Calculated properties

LaScTaNbO$_8$ (I$\bar{4}$)
functional: r2SCAN
remark: doubtful: the cell and its end members may not have kept one structure
E$_{mix}$ (ref. LaScTa$_2$O$_8$ and LaScNb$_2$O$_8$, both I$\bar{4}$): -1.087 meV per atom